Q: What does DFT-r2SCAN give for interstitial hydrogen in low-density amorphous InGaZnO4 (5.53 g/cm³) (charge state +1, H forms a hydroxyl on an O with two In neighbours (2.19, 2.20 Å) and one Zn (2.27 Å), nearest other O 2.11 Å from H) (remark: a learned potential made the glass; this method's wavenumbers just missed their lab check)?
A: The harmonic O–H bond-stretching wavenumber is 3461 cm-1, the interatomic distance of the O–H bond is 0.981 Å and the Bader charge on H is 0.60 e.